{"formula": "Sc4Se3S2", "sg": "C2/m", "case": "(31-2) surface plane, top layer Sc4Se3S2, then Sc4Se3S2", "xc": "r²SCAN", "outer atoms move out from slab middle (Sc) [Å]": -0.20, "outer atoms move out from slab middle (Se) [Å]": 0.12}
{"formula": "chalcopyrite BeSiN2", "case": "vanadium dopant on a beryllium site", "xc": "HSE", "transition level above valence band (+3/+2) [eV]": 0.18, "transition level below conduction band (+3/+2) [eV]": 4.69, "transition level above valence band (+2/+1) [eV]": 1.36, "transition level below conduction band (+2/+1) [eV]": 3.51, "transition level above valence band (+1/0) [eV]": 3.92, "transition level below conduction band (+1/0) [eV]": 0.95}
{"formula": "SrS3", "sg": "Aea2", "case": "strontium vacancy (VSr), in the growth that favours it most", "xc": "r2SCAN+rVV10 with HSE06 band edges", "remark": "further charges may be stable", "formation energy with Fermi level in mid gap [eV]": 0.25}
{"formula": "In4AsP3", "sg": "P-43m", "case": "indium vacancy (VIn)", "xc": "r2SCAN+rVV10 with HSE06 band edges", "transition level above valence band (+3/+1) [eV]": 0.12, "transition level below conduction band (+3/+1) [eV]": 1.02, "transition level above valence band (-2/-3) [eV]": 0.86, "transition level below conduction band (-2/-3) [eV]": 0.28}
{"formula": "Sr2NdTaO6", "sg": "P21/c", "case": "neodymium on the strontium site (NdSr), in the growth that favours it most", "xc": "r2SCAN with HSE06 band edges", "remark": "further charges may be stable", "formation energy with Fermi level in mid gap [eV]": -1.20}
{"formula": "tetragonal BaMoO4", "case": "molybdenum vacancy (VMo)", "xc": "HSE", "transition level above valence band (+2/+1) [eV]": 1.63, "transition level below conduction band (+2/+1) [eV]": 3.95, "transition level above valence band (+1/0) [eV]": 2.67, "transition level below conduction band (+1/0) [eV]": 2.91, "transition level above valence band (0/-1) [eV]": 3.94, "transition level below conduction band (0/-1) [eV]": 1.64}
{"formula": "Nb7B4C4", "sg": "Immm", "xc": "r²SCAN", "formation energy [eV per atom]": -0.8}
{"formula": "monoclinic HfO2", "sg": "P21/c", "case": "Al on Hf's site next to In on Hf's site", "xc": "HSE", "remark": "the host may rearrange around Al_Hf–In_Hf(+1); a lower state of Al_Hf–In_Hf(+1) may be missing; the host may rearrange around Al_Hf–In_Hf(0)", "transition level above valence band (+1/0) [eV]": 0.38, "transition level below conduction band (+1/0) [eV]": 5.31}